SnO2 (P42/mnm) with I on 1.04% of the O sites (5.7×10²⁰ cm⁻³) (periodic array of neutral dopants, at the undoped r2SCAN lattice, site symmetry m, no spin-orbit coupling) was studied in LAK on r2SCAN geometries (remark: the same calculation in HSE06 missed its lab check; another form is close in energy, and other methods may prefer it), where its calculated change in the band gap (undoped host with as many electrons in jellium) equals -0.001 eV, its rise of the absorption edge (undoped host with as many electrons in jellium) equals 0.991 eV, its optical effective mass (undoped host with as many electrons in jellium) equals 0.350 m_e and its unscreened plasma energy (undoped host with as many electrons in jellium) equals 1.50 eV.
F-43m InAs containing 2.8×10²⁰ cm⁻³ of Ca_In defects (1.56% of In sites) (periodic dopant array, charge state q = 0, cell fixed to the undoped r2SCAN+rVV10 lattice, no SOC) was studied in LAK on r2SCAN geometries (remark: the same calculation in HSE06 missed its lab check), where its calculated change in the band gap (undoped host with as many holes in jellium) equals 0.002 eV, its rise of the absorption edge (undoped host with as many holes in jellium) equals 0.242 eV, its optical effective mass (undoped host with as many holes in jellium) equals 0.484 m_e and its unscreened plasma energy (undoped host with as many holes in jellium) equals 0.890 eV.
Within LAK on r2SCAN geometries, Cl-doped GaN (P63mc, 1.39% of N sites substituted, 6.1×10²⁰ cm⁻³) (neutral dopants in a periodic supercell, undoped r2SCAN lattice parameters, without SOC) (remark: the same calculation in HSE06 missed its lab check) is found to have a calculated change in the band gap (undoped host with as many electrons in jellium) of -0.021 eV, a rise of the absorption edge (undoped host with as many electrons in jellium) of 1.472 eV, an optical effective mass (undoped host with as many electrons in jellium) of 0.459 m_e and a unscreened plasma energy (undoped host with as many electrons in jellium) of 1.91 eV.
MgZnO2 in space group Pmc2₁ with 3.12% Hf substitution on the Mg sublattice, 6.6×10²⁰ cm⁻³ (ordered alloy, periodically repeated neutral dopants, lattice constants fixed at the undoped r2SCAN values, no SOC) was studied in TASK on r2SCAN geometries (remark: the same calculation in HSE06 missed its lab check), where its calculated change in the band gap (undoped host with as many electrons in jellium) equals -0.094 eV, its rise of the absorption edge (undoped host with as many electrons in jellium) equals 0.950 eV, its optical effective mass (undoped host with as many electrons in jellium) equals 0.511 m_e and its unscreened plasma energy (undoped host with as many electrons in jellium) equals 1.89 eV.